{"formula": "VTiBa₂O₆", "sg": "No. 139", "xc": "r²SCAN+U", "magnitude of the Ti quadrupole coupling constant [MHz]": 32.9, "highest NQR transition frequency for Ti [MHz]": 7.06, "Vzz(V) [×10²¹ V/m²]": 1.54, "electric field gradient asymmetry η at the vanadium nucleus": 0.00, "magnitude of the V quadrupole coupling constant [MHz]": 1.93, "highest NQR transition frequency for V [MHz]": 0.414}